MGGAC gives a (10-10)-oriented film of Cd2Pr (approx. thickness 9 Å, Li instead of the outermost Cd) a WF of 3.3 eV.

DFT-LDA predicts that the (110) Al2MnV surface (F-43m, No. 216) (thickness t = 16.6 Å) (remark: doubtful) has a WF of 4.8 eV.

DFT (PBEsol) gives the (110) Al4LaSc5 surface (P4/mmm, No. 123) (thickness t = 9.5 Å) a WF of 3.5 eV.

DFT (PBEsol) predicts that the (10-10) GeHf3Si2Ti3 surface (P-62m, No. 189) (thickness t = 18.1 Å) has a WF of 3.9 eV.

r2SCAN+rVV10 predicts that the (101) Mn5NbV4 surface (P4/mmm, No. 123) (thickness t = 8.5 Å) has a WF of 4.0 eV.

vdW-DF3-opt1 gives the (110) Au3Ni surface (P4/mmm, No. 123) (thickness t = 10.2 Å) a WF of 5.4 eV.

DFT (PBEsol) predicts that the (010) surface of Ti3Mo5 (C2/m) (6.7 Å film) has a WF of 4.7 eV.

WC gives the (311) surface of L12 PtNi3 (Pm-3m) (6.5 Å film) a WF of 4.7 eV.

r2SCAN meta-GGA gives the (110) Ru5Si4Ti surface (P4/mmm, No. 123) (thickness t = 6.2 Å) a WF of 4.8 eV.

vdW-DF2 gives a sheet of TiMnSe4 (C2/m) (1 layer) a WF of 5.6 eV.

DFT-LDA predicts that the (100) BaCaSb surface (P4/nmm, No. 129) (thickness t = 12.3 Å) has a WF of 2.8 eV.

HSE03 gives the (100) Ag2AuIn2Pd2 surface (C2/m, No. 12) (thickness t = 9.1 Å) (remark: doubtful: the cells may differ in a second way, such as a distortion that only some of them made, so their differences needn't come from the stated change) a WF of 4.0 eV.

DFT (PBEsol) predicts that the (010) Au3GeSb surface (P-1, No. 2) (thickness t = 18.7 Å) has a WF of 4.7 eV.

HSE06 hybrid DFT gives the (10-10) surface of Mg2Ge (P-62m) (6.2 Å film) a WF of 4.0 eV.

HSE06 hybrid DFT predicts that a (110)-oriented film of Cl6Cs2FeLi (approx. thickness 14 Å, I instead of the outermost Cl) has a WF of 5.5 eV.

DFT (PBEsol) predicts that the (101) surface of Sc2Cu2In (P4/mbm) (12.3 Å film) has a WF of 3.4 eV.

DFT (PBEsol) predicts that the (101) AgCu3Pd2 surface (P4/mmm, No. 123) (thickness t = 5.7 Å) has a WF of 4.7 eV.

HSE06 hybrid DFT predicts that the (001) PtV11 surface (Immm, No. 71) (thickness t = 12.4 Å) has a WF of 4.8 eV.

HSE06 hybrid DFT predicts that the (001) CrB-type GeSr surface (thickness t = 6.2 Å) has a WF of 3.0 eV.

DFT (PBEsol) gives the (100) AuGa2Pd2 surface (P4/mbm, No. 127) (thickness t = 3.6 Å) a WF of 4.5 eV.

DFT (PBEsol) predicts that the (100) surface of SrPd2ZnAl (I-4m2) (8.3 Å film) has a WF of 3.8 eV.

SG4 gives a (110)-oriented film of InMg3Zn2 (thickness ≈ 9 Å, indices referred to the ordered cell, Li substituted for the outermost Mg) a WF of 3.6 eV.

DFT (PBEsol) gives the (10-10) surface of Pd6SiSb2 (P-62m) (18.1 Å film) a WF of 4.7 eV.

DFT (PBEsol) predicts that the (010) ordered Cs0.75Na0.25Te surface (Immm, No. 71) (thickness t = 9.7 Å) has a WF of 3.5 eV.